When rhombohedral Fe4NiGa2 intermetallic in R-3m (+1.5% biaxial strain parallel to (0001), zero out-of-plane strain) is calculated with optB88-vdW, the net magnetic moment is 1.19 μB per atom.